First-principles data

GW (G0W0 from PBE) run on h-BN [P63/mmc] finished: computed energy gap = 5.09 eV [lab value: band gap = 5.9 eV (hexagonal, direct)]